{"formula": "amorphous oxide with a metal composition of In:Ga:Zn = 1:1:2", "case": "H atom (neighbours Zn at 1.70 Å (which has 3 O), In at 1.85 Å (5 O); nearest O at 2.60 and 2.61 Å; H at 2.23 Å) at an O vacancy holding two H (charge 0; as two H on metals; the missing O was bonded to 2 In and 2 Zn; nearest metals Zn at 2.1 Å, Zn at 2.2 Å, In at 2.2 Å, In at 2.5 Å and Zn at 3.5 Å)", "xc": "r2SCAN", "remark": "such values missed their lab check, which had only other elements; a learned potential made the glass", "quadrupole coupling C_Q of ²H [MHz]": 0.068, "field-gradient asymmetry η": 0.18}
{"formula": "low-density a-InGaZnO4 (ρ = 5.53 g/cm³)", "case": "H atom (of a hydroxyl; nearest O at 0.977 and 2.00 Å; its O has In at 2.18 Å (which has 5 O), In at 2.30 Å (5 O), In at 2.35 Å (6 O)) at interstitial H (charge +1; as a hydroxyl; nearest metals In at 2.6 Å, In at 2.6 Å, In at 2.7 Å, Ga at 2.8 Å and Ga at 2.8 Å)", "xc": "HSE06 on r2SCAN geometries", "remark": "such values missed their lab check, which had only other elements; a learned potential made the glass; includes a lasting rearrangement of the glass", "quadrupole coupling C_Q of ²H [MHz]": 0.259, "field-gradient asymmetry η": 0.06}
{"formula": "amorphous oxide with a metal composition of In:Ga:Zn = 1:2:1", "case": "H atom (neighbours Ga at 1.55 Å (which has 3 O); nearest O at 2.70 and 2.71 Å) at an O vacancy holding one H (charge -1; as H on metal; the missing O was bonded to 3 In and 1 Ga; nearest metals Ga at 2.3 Å, In at 2.3 Å, In at 2.4 Å, In at 2.5 Å and Zn at 3.1 Å)", "xc": "HSE06 on r2SCAN geometries", "remark": "such values missed their lab check, which had only other elements; a learned potential made the glass; it may ionize in a larger cell; metals trap two of the electrons, and in HSE06 such forms are almost never as stable as charge +1; includes a lasting rearrangement of the glass", "quadrupole coupling C_Q of ²H [MHz]": 0.083, "field-gradient asymmetry η": 0.06}
{"formula": "amorphous oxide with a metal composition of In:Ga:Zn = 1:4:1", "case": "H atom (neighbours Ga at 1.58 Å (which has 4 O); nearest O at 2.69 and 2.77 Å) at an O vacancy holding one H (charge +1; as H on metal; the missing O was bonded to 1 In and 2 Ga; nearest metals Ga at 1.9 Å, In at 2.5 Å, Ga at 2.9 Å, Ga at 2.9 Å and Ga at 3.3 Å)", "xc": "LAK on r2SCAN geometries", "remark": "such values missed their lab check, which had only other elements; a learned potential made the glass", "quadrupole coupling C_Q of ²H [MHz]": 0.076, "field-gradient asymmetry η": 0.07}
{"formula": "non-crystalline In-Zn oxide of metal composition In:Zn = 2:1", "case": "H atom (of a hydroxyl; nearest O at 0.978 and 2.14 Å; its O has In at 2.18 Å (which has 5 O), In at 2.30 Å (6 O), In at 2.63 Å (6 O)) at interstitial H (charge +1; as a hydroxyl; nearest metals Zn at 2.7 Å, In at 2.7 Å, In at 2.9 Å, Zn at 3.0 Å and In at 3.2 Å)", "xc": "LAK on r2SCAN geometries", "remark": "such values missed their lab check, which had only other elements; a learned potential made the glass", "quadrupole coupling C_Q of ²H [MHz]": 0.259, "field-gradient asymmetry η": 0.02}
{"formula": "amorphous In-Ga-Zn oxide (In:Ga:Zn = 3:1:1)", "case": "H atom (of a hydroxyl; nearest O at 0.977 and 2.07 Å; its O has Zn at 2.11 Å (which has 4 O), In at 2.26 Å (6 O), In at 2.28 Å (5 O)) at interstitial H (charge +1; as a hydroxyl; nearest metals In at 2.6 Å, In at 2.7 Å, Zn at 2.9 Å, In at 2.9 Å and In at 3.1 Å)", "xc": "HSE06 on r2SCAN geometries", "remark": "such values missed their lab check, which had only other elements; a learned potential made the glass", "quadrupole coupling C_Q of ²H [MHz]": 0.263, "field-gradient asymmetry η": 0.07}
{"formula": "amorphous oxide with a metal composition of In:Ga:Zn = 2:1:1", "case": "H atom (of a hydroxyl; nearest O at 0.969 and 2.43 Å; its O has In at 2.13 Å (which has 5 O), In at 2.27 Å (6 O)) at interstitial H (charge -1; as a hydroxyl; nearest metals In at 2.6 Å, In at 2.7 Å, Zn at 2.8 Å, Ga at 2.8 Å and Zn at 3.2 Å)", "xc": "LAK on r2SCAN geometries", "remark": "such values missed their lab check, which had only other elements; a learned potential made the glass; it may ionize in a larger cell; metals trap two of the electrons, and in HSE06 such forms are almost never as stable as charge +1", "quadrupole coupling C_Q of ²H [MHz]": 0.296, "field-gradient asymmetry η": 0.06}
{"formula": "non-crystalline In-Ga oxide of metal composition In:Ga = 3:1", "case": "H atom (of a hydroxyl; nearest O at 0.995 and 1.68 Å; its O has In at 2.14 Å (which has 6 O), In at 2.25 Å (6 O), In at 2.27 Å (6 O)) at an O vacancy holding two H (charge +2; as one H on metal and a hydroxyl; the missing O was bonded to 1 In and 2 Ga; nearest metals In at 1.8 Å, Ga at 1.8 Å, Ga at 2.7 Å, Ga at 2.9 Å and Ga at 3.5 Å)", "xc": "r2SCAN", "remark": "such values missed their lab check, which had only other elements; a learned potential made the glass", "quadrupole coupling C_Q of ²H [MHz]": 0.202, "field-gradient asymmetry η": 0.01}
{"formula": "amorphous oxide with a metal composition of In:Ga:Zn = 2:1:3", "case": "H atom (of a hydroxyl; nearest O at 0.979 and 1.95 Å; its O has Zn at 2.01 Å (which has 4 O), Zn at 2.02 Å (4 O), Zn at 2.04 Å (4 O)) at interstitial H (charge +1; as a hydroxyl; nearest metals Zn at 2.5 Å, Zn at 2.5 Å, In at 2.7 Å, Zn at 2.7 Å and In at 3.0 Å)", "xc": "HSE06 on r2SCAN geometries", "remark": "such values missed their lab check, which had only other elements; a learned potential made the glass", "quadrupole coupling C_Q of ²H [MHz]": 0.253, "field-gradient asymmetry η": 0.02}
{"formula": "amorphous oxide with a metal composition of In:Ga:Zn = 4:1:1", "case": "H atom (neighbours Ga at 1.72 Å (which has 4 O), In at 2.13 Å (5 O); nearest O at 2.44 and 2.61 Å) at an O vacancy holding two H (charge 0; as two H on metals; the missing O was bonded to 2 In, 1 Ga and 1 Zn; nearest metals Ga at 2.0 Å, In at 2.4 Å, Zn at 2.4 Å, In at 2.5 Å and In at 3.2 Å)", "xc": "LAK on r2SCAN geometries", "remark": "such values missed their lab check, which had only other elements; a learned potential made the glass", "quadrupole coupling C_Q of ²H [MHz]": 0.036, "field-gradient asymmetry η": 0.77}
{"formula": "amorphous oxide with a metal composition of In:Ga:Zn = 4:2:3", "case": "H atom (of a hydroxyl; nearest O at 1.005 and 1.69 Å; its O has Zn at 1.97 Å (which has 4 O), In at 2.15 Å (5 O), Zn at 2.24 Å (4 O)) at interstitial H (charge +1; as a hydroxyl; nearest metals Zn at 2.4 Å, In at 2.5 Å, Zn at 2.6 Å, In at 2.7 Å and Ga at 3.0 Å)", "xc": "LAK on r2SCAN geometries", "remark": "such values missed their lab check, which had only other elements; a learned potential made the glass", "quadrupole coupling C_Q of ²H [MHz]": 0.181, "field-gradient asymmetry η": 0.09}
{"formula": "amorphous oxide with a metal composition of In:Ga:Zn = 1:3:2", "case": "H atom (of a hydroxyl; nearest O at 0.988 and 1.78 Å; its O has Ga at 1.95 Å (which has 3 O), In at 2.15 Å (6 O)) at interstitial H (charge -1; as a hydroxyl; nearest metals Ga at 2.4 Å, In at 2.7 Å, In at 2.8 Å, Ga at 3.1 Å and Zn at 3.4 Å)", "xc": "HSE06 on r2SCAN geometries", "remark": "such values missed their lab check, which had only other elements; a learned potential made the glass; metals trap two of the electrons, and in HSE06 such forms are almost never as stable as charge +1", "quadrupole coupling C_Q of ²H [MHz]": 0.226, "field-gradient asymmetry η": 0.06}
{"formula": "amorphous oxide with a metal composition of In:Ga:Zn = 10:1:1", "case": "H atom (neighbours In at 1.86 Å (which has 5 O), In at 2.24 Å (5 O); nearest O at 2.53 and 2.82 Å) at interstitial H (charge -1; as H on metal; nearest metals In at 1.9 Å, In at 2.2 Å, In at 2.5 Å, In at 3.4 Å and In at 3.6 Å)", "xc": "r2SCAN", "remark": "such values missed their lab check, which had only other elements; a learned potential made the glass; usually not the lowest form at this charge; includes a lasting rearrangement of the glass", "quadrupole coupling C_Q of ²H [MHz]": 0.046, "field-gradient asymmetry η": 0.20}
{"formula": "amorphous In-Zn oxide (In:Zn = 1:1)", "case": "H atom (neighbours Zn at 1.76 Å (which has 3 O), In at 1.97 Å (5 O); nearest O at 2.72 and 2.75 Å) at an O vacancy holding one H (charge +1; as H on metal; the missing O was bonded to 1 In and 3 Zn; nearest metals Zn at 1.7 Å, In at 2.2 Å, Zn at 2.4 Å, Zn at 2.5 Å and In at 3.3 Å)", "xc": "r2SCAN", "remark": "such values missed their lab check, which had only other elements; a learned potential made the glass", "quadrupole coupling C_Q of ²H [MHz]": 0.054, "field-gradient asymmetry η": 0.17}
{"formula": "amorphous In-Ga-Zn oxide (In:Ga:Zn = 5:1:3)", "case": "H atom (of a hydroxyl; nearest O at 0.975 and 2.58 Å; its O has Zn at 1.96 Å (which has 4 O), In at 2.10 Å (5 O)) at interstitial H (charge -1; as a hydroxyl; nearest metals Zn at 2.4 Å, Zn at 2.5 Å, In at 2.5 Å, In at 2.9 Å and In at 3.3 Å)", "xc": "LAK on r2SCAN geometries", "remark": "such values missed their lab check, which had only other elements; a learned potential made the glass; it may ionize in a larger cell; metals trap two of the electrons, and in HSE06 such forms are almost never as stable as charge +1; includes a lasting rearrangement of the glass", "quadrupole coupling C_Q of ²H [MHz]": 0.275, "field-gradient asymmetry η": 0.04}
{"formula": "amorphous oxide with a metal composition of In:Ga:Zn = 1:3:6", "case": "H atom (of a hydroxyl; nearest O at 1.005 and 1.69 Å; its O has Ga at 1.90 Å (which has 4 O), Zn at 2.08 Å (4 O), Zn at 2.18 Å (4 O)) at interstitial H (charge -1; as a hydroxyl; nearest metals Ga at 2.3 Å, Zn at 2.4 Å, Zn at 2.7 Å, Zn at 2.8 Å and In at 3.0 Å)", "xc": "HSE06 on r2SCAN geometries", "remark": "such values missed their lab check, which had only other elements; a learned potential made the glass; metals trap two of the electrons, and in HSE06 such forms are almost never as stable as charge +1", "quadrupole coupling C_Q of ²H [MHz]": 0.185, "field-gradient asymmetry η": 0.09}
{"formula": "amorphous oxide with a metal composition of In:Ga:Zn = 2:2:1", "case": "H atom (of a hydroxyl; nearest O at 0.986 and 1.88 Å; its O has Zn at 2.05 Å (which has 4 O), In at 2.21 Å (5 O), Zn at 2.21 Å (5 O)) at interstitial H (charge -1; as a hydroxyl; nearest metals Zn at 2.5 Å, In at 2.7 Å, In at 2.8 Å, Ga at 2.9 Å and Zn at 2.9 Å)", "xc": "LAK on r2SCAN geometries", "remark": "such values missed their lab check, which had only other elements; a learned potential made the glass; it may ionize in a larger cell; metals trap two of the electrons, and in HSE06 such forms are almost never as stable as charge +1; includes a lasting rearrangement of the glass", "quadrupole coupling C_Q of ²H [MHz]": 0.234, "field-gradient asymmetry η": 0.05}
{"formula": "non-crystalline Ga-Zn oxide of metal composition Ga:Zn = 2:1", "case": "H atom (neighbours Ga at 1.55 Å (which has 3 O); nearest O at 2.64 and 2.69 Å; H at 2.20 Å) at an O vacancy holding two H (charge 0; as two H on metals; the missing O was bonded to 3 Ga; nearest metals Ga at 1.9 Å, Ga at 2.0 Å, Ga at 2.4 Å, Ga at 3.3 Å and Ga at 3.4 Å)", "xc": "HSE06 on r2SCAN geometries", "remark": "such values missed their lab check, which had only other elements; a learned potential made the glass", "quadrupole coupling C_Q of ²H [MHz]": 0.078, "field-gradient asymmetry η": 0.10}
{"formula": "non-crystalline Ga-Zn oxide of metal composition Ga:Zn = 5:1", "case": "H atom (neighbours Zn at 1.68 Å (which has 3 O), Ga at 1.72 Å (4 O); nearest O at 2.44 and 2.45 Å) at interstitial H (charge -1; as H on metal; nearest metals Zn at 1.7 Å, Ga at 1.7 Å, Zn at 3.1 Å, Ga at 3.2 Å and Zn at 3.2 Å)", "xc": "LAK on r2SCAN geometries", "remark": "such values missed their lab check, which had only other elements; a learned potential made the glass; usually not the lowest form at this charge; includes a lasting rearrangement of the glass", "quadrupole coupling C_Q of ²H [MHz]": 0.080, "field-gradient asymmetry η": 0.18}